Simulation summary

According to r2SCAN, against HSE06's band edges, Ga on Ge's site in BeGeN2 (Pna21) has a Ga acceptor level above the valence band maximum of 0.46 eV and a distance of the deepest charge transition level from the closer band edge of 0.46 eV.